DFT results

[r2SCAN] hydrogen interstitial in low-density a-InGaZnO4 with a density of 5.53 g cm⁻³, q = +1, O–H group with O–Zn = 2.05 Å, O–In = 2.16, 2.57 Å, H···O = 2.24 Å to the next O (remark: a learned potential made the glass; this method's wavenumbers just missed their lab check): O-H stretching frequency in the harmonic approximation = 3716 1/cm, O-H bond length = 0.968 Å, Bader charge on H = 0.57 e
[PBEsol ΔSCF on r2SCAN+rVV10 geometries] (0001) face of beta-Si3N4 bearing 6.0 NH2 and 6.0 NH species per square nanometre, Al atom (in AlCl2H5HfN3; bonded to 2 N and 2 Cl) of the adsorbed product of the step Hf-N-H* + AlCl3 → Hf-N-AlCl2* + HCl (earlier: HfCl4 binds at N-H and loses Cl as HCl, then NH3 replaces the grafted group's Cl with NH2, releasing HCl (three times)), coverage 0.67 × 10¹⁴ cm⁻² (remark: not checked against measurements; the product may have lower forms): EB(Al 2p3/2) − EB(Al 2p3/2 of Al bonded to 3 Cl in gas-phase AlCl3) = -5.12 eV
[LDA] Ca/Si co-substituted wurtzite AlN with cation-site fractions of 16.7% Ca and 16.7% Si, (0001) monodomain film, in-plane biaxial strain -2%, a single quasi-random Al32Ca8Si8N48 configuration (remark: not checked against measurements): elastic constant C11 = 330 GPa, elastic constant C12 = 152 GPa, elastic constant C13 = 112 GPa, elastic constant C33 = 329 GPa, elastic constant C44 = 80 GPa
[rev-vdW-DF2 on r2SCAN+rVV10 geometries] one Al atom on free-standing pristine monolayer 1H-MoS2, at 4% biaxial tension (remark: the same calculation in r2SCAN+rVV10 missed its lab check): Eb at the lowest-energy site, relative to the free atom (positive = bound) = 2.08 eV, ETS (through-sheet penetration, free atom = 0) = 0.32 eV
[DD-r2SCAN] cubic Y2O3 (Ia-3, #206), chlorine incorporated on the oxygen sublattice, lowest-energy configuration for each charge state (remark: not checked against measurements): ε(+/0) − Ev = 5.64 eV, dε(+1/0)/dP, referenced to the VBM = 14 meV/GPa, pressure coefficient of the energy separation from the (+1/0) level up to the CBM = 15 meV/GPa
[PBEsol] N at the Σ17 (530)/[001] STGB of body-centered cubic Mo, Γ = 1/0.87 atoms/nm² (remark: only its sign in r2SCAN was checked against measurements): change in ideal work of separation per segregant atom, Rice-Wang thermodynamic model, segregant at its most favourable site on either fracture surface (negative if embrittling) = -0.81 eV
[PBE0-D3(BJ)//ωB97X-D3(BJ)] formation of a rearranged MoHCl⁺ ion via e⁻ + Mo(O)HCl → MoHCl⁺ + O + 2e⁻ in the gas phase (remark: not checked against measurements): reaction threshold energy from thermochemistry at 0 K = 14.51 eV
[PBEsol] pristine Si(100) in the p(2×2) asymmetric-dimer structure, band of the symmetric C-H stretch of CH3 bonded to N (2 modes per cell) at the reacting site after the step SiMe3(NMe2) → SiMe3* + NMe2*, supercell cross-section 1.2 nm² (remark: the product may have lower forms): ω_harm (intensity-weighted mean) = 2848 1/cm